Simulation summary

ordered BeSnAs1.5P0.5 in C2
functional: DFT-r2SCAN
modulus of rigidity (G): 48.6 GPa
elastic modulus: 119 GPa
Poisson's ratio (μ): 0.22
crystal density: 4.91 g/cc
bulk modulus under hydrostatic loading: 70.5 GPa
AU: 0.35

TiNbGa intermetallic in P63/mmc
functional: DFT-r2SCAN
Fermi-level density of states: 0.40 per eV per atom

ScTi2Ga4 intermetallic in I4/mmm
functional: DFT-r2SCAN
principal component of the electric field gradient at the scandium site: 3.97 ×10²¹ V/m²
ηQ(Sc): 0.00
Sc NQCC (absolute value): 21.1 MHz
max. NQR freq. (Sc): 4.52 MHz
principal component of the electric field gradient at the titanium site: -2.61 ×10²¹ V/m²
ηQ(Ti): 0.00

Nb9Mo in P21/m
functional: DFT-r2SCAN
4d-projected electron count per Nb site in the occupied bands: 4.2
centre of gravity of the occupied Nb 4d states with respect to the Fermi energy: -1.70 eV
4d-projected electron count per Mo site in the occupied bands: 5.3
centre of gravity of the occupied Mo 4d states with respect to the Fermi energy: -1.92 eV

AuGaSn3 intermetallic in C2/c
functional: DFT-r2SCAN
ρλ along the worst axis: 21.6 ×10⁻¹⁶ Ω m²

ZrCuInGa in Pmmm
functional: DFT-r2SCAN
principal component of the electric field gradient at the gallium site: 10.3 ×10²¹ V/m²
ηQ(Ga): 0.26
Ga NQCC (absolute value): 42.4 MHz
max. NQR freq. (Ga): 21.4 MHz

FeNi3Rh in Cmcm
functional: DFT-r2SCAN
⟨q_Bader⟩(Fe): 0.54 e
⟨q_Bader⟩(Ni): -0.02 e
⟨q_Bader⟩(Rh): -0.48 e

silver zinc bromide (AgZnBr3) in C2/m
functional: r2SCAN+rVV10
hole effective mass along the b axis: 0.64 m_0
effective hole mass along a direction tilted 19° from the normal to the b–c plane: 14 m_0
mh at 19° to [001]: 32 m_0

rubidium actinium molybdenum oxide (RbAcMo2O7) in P4/mmm
functional: r2SCAN+U
magnetization M: 0.00 μ_B/atom

TiTeSe in P3m1
functional: r2SCAN+rVV10
⟨q_Bader⟩(Ti): 1.58 e
⟨q_Bader⟩(Te): -0.66 e
⟨q_Bader⟩(Se): -0.93 e

bismuth zinc cobalt oxide (Bi2ZnCoO6) in R3
functional: r2SCAN+U
average electron effective mass: 1.30 m_0

CoSn4Bi intermetallic in C2/c
functional: DFT-r2SCAN
Co atomic magnetic moment μ(Co): 0.73 μ_B